Calculations on orthorhombic cesium lead bromide (010) covered by cubic cesium lead chloride (110) with r2SCAN+rVV10 with HSE06 band edges yield a valence-band edge of the film above that of the substrate of 0.206 eV and a conduction-band edge of the film above that of the substrate of 0.0908 eV. Calculations on a tetragonal copper gallium diselenide (110)/cubic gallium arsenide (110) junction with r2SCAN+rVV10 yield a W_sep of 1.36 J/m2, a shortest distance across the interface of 2.34 Å and an interface dipole barrier of 0.119 eV. Calculations on cubic zinc sulfide (110) covered by tetragonal lanthanum oxychloride (001) with r2SCAN+rVV10 with HSE06 band edges yield a valence-band edge of the film above that of the substrate of -1.32 eV and a conduction-band edge of the film above that of the substrate of 0.878 eV. Calculations on Fm-3m Al(111) on Fm-3m Cu(111), fit 3 with r2SCAN+rVV10 yield a W_sep of 2.98 J/m2, a shortest distance across the interface of 2.36 Å and a work function of the film minus that of the substrate of -0.817 eV. With r2SCAN+rVV10 with HSE06 band edges, we obtain for a cubic titanium nitride (100)/tetragonal thallium monoselenide (211) stack (remark: this method failed a lab check: a barrier's change between two metals on one substrate) an n-type Schottky barrier height of 0.0522 eV and a p-type Schottky barrier height of 0.470 eV. With r2SCAN+rVV10 with HSE06 band edges, we obtain for tetragonal copper gallium diselenide (110) covered by rhombohedral NaTmS₂(101̄4), fit 2 (remark: 4f levels left out) a valence-band edge of the film above that of the substrate of -1.76 eV and a conduction-band edge of the film above that of the substrate of 0.0433 eV. With r2SCAN+rVV10, we obtain for R-3m Pt2Te3(0001) on Pm-3m CoAl(111) a W_sep of 2.49 J/m2, a shortest distance across the interface of 2.59 Å and a work function of the film minus that of the substrate of 0.164 eV. Calculations on Mg4 O1 Se3 in Pmn2₁, no. 31 with DFT-r2SCAN yield a formation energy per atom of -1.76 eV atom⁻¹. Calculations on a tetragonal Hf₂Ge(211)/cubic rubidium fluoride (100) junction with r2SCAN+rVV10 (remark: this method failed a lab check: work of separation) yield a W_sep of 0.796 J/m2. Calculations on cubic calcium fluoride (111) covered by orthorhombic Cu₂HgSiSe₄(010) with r2SCAN+rVV10 with HSE06 band edges yield a valence-band edge of the film above that of the substrate of 4.62 eV and a conduction-band edge of the film above that of the substrate of -3.83 eV. With r2SCAN+rVV10, we obtain for a cubic FeCo(110)/cubic cesium hexachloroplatinate (110) junction (remark: this method failed a lab check: work of separation) a W_sep of 1.33 J/m2. Calculations on an AlSb0.4375As0.5625/Al0.625In0.375As heterostructure on a (110) Al0.625In0.375As substrate with HSE06 with spin–orbit coupling yield a conduction-band edge of the second layer above that of the first layer of -0.0133 eV, a valence-band edge of the first layer above that of the second layer of 0.308 eV, a calculated Eg(first layer) of 1.43 eV and a calculated Eg(second layer) of 1.73 eV. With DFT-r2SCAN, we obtain for Co2 Cu1 Ge2 in P6̄m2, no. 187 a largest site-resolved magnetic moment of 1.41 μB, a saturation magnetisation μ_0M_s of 0.00 T, a magnitude of the spin polarisation P at the Fermi energy of 0.00 % and an energy of the lowest non-ferromagnetic order relative to the ferromagnetic state of -21 meV per magnetic atom. Calculations on a hexagonal tantalum diboride (101̄1)/cubic zinc sulfide (110) stack with r2SCAN+rVV10 with HSE06 band edges (remark: this method failed a lab check: a barrier's change between two metals on one substrate) yield an n-type Schottky barrier height of 1.21 eV and a p-type Schottky barrier height of 2.20 eV. With r2SCAN with HSE06 band edges, we obtain for a gadolinium/silicon(110) stack (remark: 4f levels left out) an n-type Schottky barrier height of 0.401 eV and a p-type Schottky barrier height of 0.718 eV. As measured, Gd on Si has a Schottky barrier for electrons of 0.37 eV (n-type; contact is a silicide of the listed metal). Calculations on the 2D heterostructure PtTeSe/antimony telluride with r2SCAN+rVV10 with HSE06 band edges yield a conduction-band edge of the top layer above that of the bottom layer of 0.0946 eV.